{"formula": "V2WCr", "sg": "P4/mmm, tetragonal", "xc": "r2SCAN meta-GGA", "wavelength of the reflectance dip [nm]": 690, "dip reflectance [%]": 57}
{"formula": "HfZrN2I2", "sg": "Pmm2, orthorhombic", "xc": "r²SCAN+rVV10", "hole density-of-states effective mass [m₀]": 0.69, "N_V (300 K) [cm⁻³]": 1.4e+19, "VB1–VB2 splitting [eV]": 0.17}
{"formula": "Sr2CoHfO6", "sg": "P4/mmm", "xc": "r²SCAN+U", "ρλ along the worst axis [×10⁻¹⁶ Ω m²]": 104, "degree of spin polarization of the current [%]": 100}
{"formula": "ScMg2Au3", "sg": "P4/mmm", "xc": "r2SCAN meta-GGA", "bulk modulus B_0 [GPa]": 95}
{"formula": "CaScPd2", "sg": "P4/mmm, tetragonal", "xc": "r2SCAN meta-GGA", "Sc quadrupolar coupling magnitude [MHz]": 6.03, "highest Sc NQR frequency [MHz]": 1.29, "electric field gradient V_zz at Pd [×10²¹ V/m²]": -1.20, "EFG asymmetry parameter η at the Pd site": 0.00, "Pd quadrupolar coupling magnitude [MHz]": 19.1, "highest Pd NQR frequency [MHz]": 5.73}
{"formula": "Tb7PtI12", "sg": "R-3, rhombohedral", "xc": "HSE06 hybrid DFT", "remark": "4f levels left out", "calculated energy band gap [eV]": 0.45}
{"formula": "Ca2LaScS4", "sg": "P2/m, monoclinic", "xc": "r2SCAN meta-GGA", "cell volume per atom [Å³/atom]": 22.3}
{"formula": "Na3CrSiO4(CO3)", "sg": "P21/m, monoclinic", "xc": "r²SCAN+U shifted to the HSE06 gap", "refractive index along the b axis at 589 nm": 1.62, "refractive index n at 14° from [100] (λ = 589 nm)": 1.65, "principal index of refraction at λ = 589 nm with vibration direction 12° from c": 1.70}
{"formula": "SrLaPdGe2", "sg": "C2/m, monoclinic", "xc": "r2SCAN meta-GGA", "electric field gradient V_zz at Sr [×10²¹ V/m²]": -2.26, "EFG asymmetry parameter η at the Sr site": 0.06, "Sr quadrupolar coupling magnitude [MHz]": 16.6, "highest Sr NQR frequency [MHz]": 2.77, "electric field gradient V_zz at La [×10²¹ V/m²]": -3.73, "EFG asymmetry parameter η at the La site": 0.93}
{"formula": "Sr2ZrVO6", "sg": "Pnma, orthorhombic", "xc": "r²SCAN+U", "maximum local spin magnetic moment μ_spin within a sphere [μ_B]": 0.76, "energy of the lowest competing magnetic order relative to the lowest altermagnetic order [meV per magnetic atom]": -14}
{"formula": "SrSb5", "sg": "C2/m", "xc": "r²SCAN+rVV10", "ΔH_f [eV per atom]": -0.31}
{"formula": "SrAu2Ga2", "sg": "P4/nmm", "xc": "r2SCAN meta-GGA", "Im ε_inter at ħω = 0.5 eV": 76, "Im ε_inter at ħω = 0.75 eV": 48, "Im ε_inter at ħω = 1 eV": 31, "Im ε_inter at ħω = 1.25 eV": 28, "Im ε_inter at ħω = 1.5 eV": 26, "Im ε_inter at ħω = 2 eV": 18}